Calculated properties

Calculations on oxygen-vacancy–nitrogen complex near the amorphous SiO2/amorphous InGaZnO4 interface (model no. 2) (a-SiO2 side of interface 2, d = 0.5 Å) with HISS (remark: one site in one model; shallow levels aren't counted; includes a wider rearrangement of the stack) yield a stable charge with the Fermi level at the VBM of amorphous InGaZnO4 of 3 e and a stable charge with the Fermi level at the CBM of amorphous InGaZnO4 of -1 e.

Calculations on an O vacancy with added 2 H near the interface of amorphous Al2O3 on amorphous InGaZnO4 (1.6 Å into the amorphous InGaZnO4 from interface 2) with HISS (remark: one site in one model; shallow levels aren't counted; the passivant doesn't stay bonded at the defect; a nearby site is lower; a lower state of another sort isn't counted; includes a wider rearrangement of the stack) yield a stable charge with the Fermi level at the VBM of amorphous InGaZnO4 of 4 e and a stable charge with the Fermi level at the CBM of amorphous InGaZnO4 of 2 e.